Calculated properties

Compound; Space group; Method; Result
Fr2NaAlF6; R-3m; DFT (r2SCAN); "energy above the convex hull 0.0 meV per atom; ρ_calc 5.92 g/cm3; formation energy per atom including spin-orbit coupling -3.394 eV per atom"
K8CaSe6; I-42m; r2SCAN+rVV10; E_f -1.37 eV per atom
monoclinic LiSb(BO₃)₂; P2₁/c; DFT (r2SCAN); "conduction-band density-of-states effective mass 1.4 m_0; effective density of states at the conduction band edge at 300 K 4.2e+19 cm^-3; energy separation to the next conduction band 0.68 eV; hole effective mass mp* 5.8 m_0; mh* (DOS) 10 m_0; effective density of states at the valence band edge at 300 K 8.2e+20 cm^-3"
monoclinic BiTiBO₅; C2/c; hybrid DFT (HSE06); calculated electronic band gap 3.23 eV
orthorhombic YNbO₂(SeO₃)₂; Cmce; DFT (r2SCAN); "energy above the convex hull 0.0 meV per atom; crystal binding energy relative to isolated atoms 5.33 eV per atom; ρ_calc 4.77 g/cm3"
tetragonal Fe₃Co₅; P4/mmm; DFT (r2SCAN); "L* 77; CIELAB a* 1; CIELAB b* 2; CIELAB chroma C* 2"
monoclinic NaBa₂Cu₃S₅; C2/m; DFT (r2SCAN); splitting of the top two valence bands 0.00 eV
hexagonal BiPt₂Te₂; P6₃/mmc; r2SCAN+rVV10; "reflectance (λ = 450 nm) 58 %; reflectance (λ = 550 nm) 56 %; reflectance (λ = 633 nm) 58 %; reflectance (λ = 650 nm) 57 %"